First-principles data

uncovered (110) surface of SnO2 with the rutile structure, ordered monolayer of the carboxylic acid C12H25NO2 (R-COOH → RCOO* + H*, R = 11-aminoundecyl, H* on a surface anion), 4.66 molecules per nm², 2 per cell | rev-vdW-DF2 (remark: this kind of calculation missed its lab check; sensitive to the slab's thickness; such tilts were far too large; not every molecule is bonded to the surface; protons moved, so the layer isn't quite the equation's product) | mean polar angle of the tail axes w.r.t. the surface normal: 38.5 °